First-principles data

* 5-layer stack of BN in Ab Ba Cb Bc Cb stacking, stacking notation starts at the bottom, capitals mark anions: HSE06 on r²SCAN+rVV10 geometries (remark: not checked against measurements) E_CBM at M w.r.t. the vacuum above the top surface -1.098 eV, layer 1 character of the conduction-band minimum (bottom layer = 1) 23 %, layer 2 character of the conduction-band minimum (bottom layer = 1) 38 %, layer 3 character of the conduction-band minimum (bottom layer = 1) 26 %, layer 4 character of the conduction-band minimum (bottom layer = 1) 11 %, layer 5 character of the conduction-band minimum (bottom layer = 1) 2 %
* 5-monolayer WS2 film with AbA BaB AbA BaB AbA stacking order, stacking notation starts at the bottom, capitals mark anions: HSE06 on r²SCAN+rVV10 geometries (remark: not checked against measurements) CB edge position (0.53 of the way from the zone centre to K) vs. top vacuum level -3.852 eV, layer 1 character of the conduction-band minimum (bottom layer = 1) 9 %, layer 2 character of the conduction-band minimum (bottom layer = 1) 25 %, layer 3 character of the conduction-band minimum (bottom layer = 1) 33 %, layer 4 character of the conduction-band minimum (bottom layer = 1) 25 %, layer 5 character of the conduction-band minimum (bottom layer = 1) 9 %
* 5-layer stack of WSe2 in AbA CaC BcB CbC BaB stacking, stacking notation starts at the bottom, capitals mark anions: rev-vdW-DF2 with spin-orbit coupling (remark: not checked against measurements) CB edge position (0.56 of the way from the zone centre to K) vs. top vacuum level -4.127 eV, layer 1 character of the conduction-band minimum (bottom layer = 1) 7 %, layer 2 character of the conduction-band minimum (bottom layer = 1) 28 %, layer 3 character of the conduction-band minimum (bottom layer = 1) 48 %, layer 4 character of the conduction-band minimum (bottom layer = 1) 15 %, layer 5 character of the conduction-band minimum (bottom layer = 1) 2 %